{"formula": "chalcopyrite AgGaSe2", "sg": "I-42d", "xc": "r²SCAN", "electronic dielectric permittivity εel (r2SCAN meta-GGA)": 7.77, "experimental value": "electronic permittivity = 6.8 (chalcopyrite)"}
{"formula": "Ag3O4V", "sg": "C2/c", "xc": "r²SCAN", "electronic dielectric permittivity εel (r2SCAN meta-GGA)": 5.91}
{"formula": "ordered Sr0.5Ca0.5S", "sg": "P4/mmm", "xc": "r²SCAN", "electronic dielectric permittivity εel (r2SCAN meta-GGA)": 4.43}
{"formula": "BeCu2Se4Sn", "sg": "I-4", "xc": "r²SCAN", "electronic dielectric permittivity εel (r2SCAN meta-GGA)": 11.04}